Simulation summary

Compound, Symmetry, Functional, Result
orthorhombic BaY2Se4, Pnma, r2SCAN+rVV10, "rms displacement at 298 K (Se, a) 0.096 Å; rms displacement at 298 K (Se, b) 0.089 Å; rms displacement at 298 K (Se, c) 0.096 Å"
triclinic HfZr3O8, P1, DFT-r2SCAN, "rms displacement at 298 K (O, a) 0.070 Å; rms displacement at 298 K (O, b) 0.073 Å; rms displacement at 298 K (O, c) 0.069 Å"
orthorhombic Tb(SeO3)Cl, Pnma, DFT-r2SCAN, "rms displacement at 298 K (Cl, a) 0.130 Å; rms displacement at 298 K (Cl, b) 0.195 Å; rms displacement at 298 K (Cl, c) 0.122 Å; rms displacement at 298 K (O, a) 0.139 Å; rms displacement at 298 K (O, b) 0.113 Å; rms displacement at 298 K (O, c) 0.127 Å"
LaZn3N3, P63/mmc, DFT-r2SCAN, "rms displacement at 298 K (La, c) 0.088 Å; rms displacement at 298 K (La, perpendicular to c) 0.061 Å; rms displacement at 298 K (Zn, c) 0.085 Å; rms displacement at 298 K (Zn, perpendicular to c) 0.095 Å; rms displacement at 298 K (N, c) 0.076 Å; rms displacement at 298 K (N, perpendicular to c) 0.075 Å"
alpha-Sr2GeN2, -, DFT-r2SCAN, "rms displacement at 298 K (Sr, c) 0.086 Å; rms displacement at 298 K (Sr, perpendicular to c) 0.085 Å; rms displacement at 298 K (Ge, c) 0.097 Å; rms displacement at 298 K (Ge, perpendicular to c) 0.077 Å; rms displacement at 298 K (N, c) 0.100 Å; rms displacement at 298 K (N, perpendicular to c) 0.087 Å"
trigonal RbMgScCl6, P-31c, r2SCAN+rVV10, "rms displacement at 298 K (Cl, c) 0.222 Å; rms displacement at 298 K (Cl, perpendicular to c) 0.181 Å"
anhydrite-type sodium perchlorate, -, DFT-r2SCAN, "rms displacement at 298 K (Na, a) 0.169 Å; rms displacement at 298 K (Na, b) 0.145 Å; rms displacement at 298 K (Na, c) 0.140 Å; rms displacement at 298 K (Cl, a) 0.127 Å; rms displacement at 298 K (Cl, b) 0.111 Å; rms displacement at 298 K (Cl, c) 0.127 Å"
tetragonal CeY4N5, I4/m, DFT-r2SCAN, "rms displacement at 298 K (Ce, c) 0.057 Å; rms displacement at 298 K (Ce, perpendicular to c) 0.057 Å; rms displacement at 298 K (Y, c) 0.060 Å; rms displacement at 298 K (Y, perpendicular to c) 0.060 Å; rms displacement at 298 K (N, c) 0.073 Å; rms displacement at 298 K (N, perpendicular to c) 0.073 Å"
triclinic Sr3Ge2B6O16, P-1, DFT-r2SCAN, "rms displacement at 298 K (B, a) 0.073 Å; rms displacement at 298 K (B, b) 0.075 Å; rms displacement at 298 K (B, c) 0.071 Å; rms displacement at 298 K (O, a) 0.084 Å; rms displacement at 298 K (O, b) 0.091 Å; rms displacement at 298 K (O, c) 0.086 Å"
Sr2TmRuO6, P21/c, DFT-r2SCAN, "rms displacement at 298 K (Sr, a) 0.085 Å; rms displacement at 298 K (Sr, b) 0.090 Å; rms displacement at 298 K (Sr, c) 0.086 Å; rms displacement at 298 K (Tm, a) 0.059 Å; rms displacement at 298 K (Tm, b) 0.059 Å; rms displacement at 298 K (Tm, c) 0.060 Å"
La4FeGa3O12, P-1, r2SCAN+U, "rms displacement at 298 K (La, a) 0.069 Å; rms displacement at 298 K (La, b) 0.074 Å; rms displacement at 298 K (La, c) 0.070 Å; rms displacement at 298 K (Fe, a) 0.060 Å; rms displacement at 298 K (Fe, b) 0.061 Å; rms displacement at 298 K (Fe, c) 0.061 Å"
alpha-Ga4GeO8, C2/m, DFT-r2SCAN, "rms displacement at 298 K (Ga, a) 0.064 Å; rms displacement at 298 K (Ga, b) 0.056 Å; rms displacement at 298 K (Ga, c) 0.063 Å; rms displacement at 298 K (Ge, a) 0.068 Å; rms displacement at 298 K (Ge, b) 0.054 Å; rms displacement at 298 K (Ge, c) 0.059 Å"
Ba2ScInS5, Cmc21, r2SCAN+rVV10, "rms displacement at 298 K (In, a) 0.095 Å; rms displacement at 298 K (In, b) 0.116 Å; rms displacement at 298 K (In, c) 0.106 Å; rms displacement at 298 K (S, a) 0.098 Å; rms displacement at 298 K (S, b) 0.104 Å; rms displacement at 298 K (S, c) 0.102 Å"
orthorhombic LaSeCl, Pnma, r2SCAN+rVV10, "rms displacement at 298 K (Cl, a) 0.096 Å; rms displacement at 298 K (Cl, b) 0.095 Å; rms displacement at 298 K (Cl, c) 0.091 Å"
monoclinic Eu2(CN2)Cl2, C2/m, DFT-r2SCAN, "rms displacement at 298 K (Eu, a) 0.106 Å; rms displacement at 298 K (Eu, b) 0.101 Å; rms displacement at 298 K (Eu, c) 0.109 Å; rms displacement at 298 K (C, a) 0.095 Å; rms displacement at 298 K (C, b) 0.099 Å; rms displacement at 298 K (C, c) 0.108 Å"
tetragonal AgMg2InTe4, I-42m, r2SCAN+rVV10, "rms displacement at 298 K (Te, c) 0.136 Å; rms displacement at 298 K (Te, perpendicular to c) 0.133 Å"
rhombohedral Mg2MnCr3S8, R-3m, DFT-r2SCAN, "rms displacement at 298 K (Mg, c) 0.096 Å; rms displacement at 298 K (Mg, perpendicular to c) 0.097 Å; rms displacement at 298 K (Mn, c) 0.083 Å; rms displacement at 298 K (Mn, perpendicular to c) 0.092 Å; rms displacement at 298 K (Cr, c) 0.083 Å; rms displacement at 298 K (Cr, perpendicular to c) 0.083 Å"
tetragonal LaGa2Al2, I4/mmm, DFT-r2SCAN, "rms displacement at 298 K (La, c) 0.089 Å; rms displacement at 298 K (La, perpendicular to c) 0.084 Å; rms displacement at 298 K (Ga, c) 0.095 Å; rms displacement at 298 K (Ga, perpendicular to c) 0.092 Å; rms displacement at 298 K (Al, c) 0.095 Å; rms displacement at 298 K (Al, perpendicular to c) 0.099 Å"
orthorhombic SrCaSn2O6, Pmc21, DFT-r2SCAN, "rms displacement at 298 K (Sr, a) 0.076 Å; rms displacement at 298 K (Sr, b) 0.076 Å; rms displacement at 298 K (Sr, c) 0.078 Å; rms displacement at 298 K (Ca, a) 0.092 Å; rms displacement at 298 K (Ca, b) 0.085 Å; rms displacement at 298 K (Ca, c) 0.083 Å"
monoclinic KAsOF4, P21/c, DFT-r2SCAN, "rms displacement at 298 K (O, a) 0.143 Å; rms displacement at 298 K (O, b) 0.144 Å; rms displacement at 298 K (O, c) 0.130 Å; rms displacement at 298 K (F, a) 0.191 Å; rms displacement at 298 K (F, b) 0.169 Å; rms displacement at 298 K (F, c) 0.150 Å"
cotunnite (PbCl2), Pnma, r2SCAN+rVV10, "rms displacement at 298 K (Pb, a) 0.151 Å; rms displacement at 298 K (Pb, b) 0.147 Å; rms displacement at 298 K (Pb, c) 0.143 Å; rms displacement at 298 K (Cl, a) 0.138 Å; rms displacement at 298 K (Cl, b) 0.137 Å; rms displacement at 298 K (Cl, c) 0.136 Å"
tetragonal CeNi2As2, P4/nmm, DFT-r2SCAN, "rms displacement at 298 K (Ce, c) 0.079 Å; rms displacement at 298 K (Ce, perpendicular to c) 0.075 Å; rms displacement at 298 K (Ni, c) 0.082 Å; rms displacement at 298 K (Ni, perpendicular to c) 0.111 Å; rms displacement at 298 K (As, c) 0.077 Å; rms displacement at 298 K (As, perpendicular to c) 0.082 Å"
monoclinic ZnAl2SiO6, C2/c, DFT-r2SCAN, "rms displacement at 298 K (Zn, a) 0.072 Å; rms displacement at 298 K (Zn, b) 0.117 Å; rms displacement at 298 K (Zn, c) 0.097 Å; rms displacement at 298 K (Al, a) 0.069 Å; rms displacement at 298 K (Al, b) 0.083 Å; rms displacement at 298 K (Al, c) 0.076 Å"
Nb2GaC MAX phase, P63/mmc, DFT-r2SCAN, "rms displacement at 298 K (Nb, c) 0.056 Å; rms displacement at 298 K (Nb, perpendicular to c) 0.054 Å; rms displacement at 298 K (Ga, c) 0.059 Å; rms displacement at 298 K (Ga, perpendicular to c) 0.102 Å; rms displacement at 298 K (C, c) 0.068 Å; rms displacement at 298 K (C, perpendicular to c) 0.061 Å"
orthorhombic Sr4AlTaO8, Cmmm, DFT-r2SCAN, "rms displacement at 298 K (Ta, a) 0.050 Å; rms displacement at 298 K (Ta, b) 0.058 Å; rms displacement at 298 K (Ta, c) 0.050 Å; rms displacement at 298 K (O, a) 0.085 Å; rms displacement at 298 K (O, b) 0.078 Å; rms displacement at 298 K (O, c) 0.084 Å"
monoclinic KPr(SeO4)2, P21/c, DFT-r2SCAN, "rms displacement at 298 K (Se, a) 0.094 Å; rms displacement at 298 K (Se, b) 0.085 Å; rms displacement at 298 K (Se, c) 0.080 Å; rms displacement at 298 K (O, a) 0.128 Å; rms displacement at 298 K (O, b) 0.121 Å; rms displacement at 298 K (O, c) 0.115 Å"
Ba2SrFe2O6, I4/mmm, r2SCAN+U, "rms displacement at 298 K (Ba, c) 0.077 Å; rms displacement at 298 K (Ba, perpendicular to c) 0.076 Å; rms displacement at 298 K (Sr, c) 0.074 Å; rms displacement at 298 K (Sr, perpendicular to c) 0.074 Å; rms displacement at 298 K (Fe, c) 0.070 Å; rms displacement at 298 K (Fe, perpendicular to c) 0.067 Å"
tetragonal Zr2RuPtBi2, I-42d, DFT-r2SCAN, "rms displacement at 298 K (Bi, c) 0.069 Å; rms displacement at 298 K (Bi, perpendicular to c) 0.069 Å"
monoclinic Dy2OS2, P21/c, DFT-r2SCAN, "rms displacement at 298 K (Dy, a) 0.076 Å; rms displacement at 298 K (Dy, b) 0.074 Å; rms displacement at 298 K (Dy, c) 0.075 Å; rms displacement at 298 K (O, a) 0.077 Å; rms displacement at 298 K (O, b) 0.077 Å; rms displacement at 298 K (O, c) 0.078 Å"
rhombohedral cadmium phosphite (CdHPO3), R-3, DFT-r2SCAN, "rms displacement at 298 K (Cd, c) 0.094 Å; rms displacement at 298 K (Cd, perpendicular to c) 0.100 Å; rms displacement at 298 K (H, c) 0.166 Å; rms displacement at 298 K (H, perpendicular to c) 0.169 Å; rms displacement at 298 K (P, c) 0.090 Å; rms displacement at 298 K (P, perpendicular to c) 0.088 Å"
orthorhombic MnThSe3, Cmcm, DFT-r2SCAN, "rms displacement at 298 K (Se, a) 0.091 Å; rms displacement at 298 K (Se, b) 0.094 Å; rms displacement at 298 K (Se, c) 0.087 Å"
orthorhombic Pd7Se4, P21212, DFT-r2SCAN, "rms displacement at 298 K (Pd, a) 0.099 Å; rms displacement at 298 K (Pd, b) 0.097 Å; rms displacement at 298 K (Pd, c) 0.092 Å; rms displacement at 298 K (Se, a) 0.094 Å; rms displacement at 298 K (Se, b) 0.096 Å; rms displacement at 298 K (Se, c) 0.086 Å"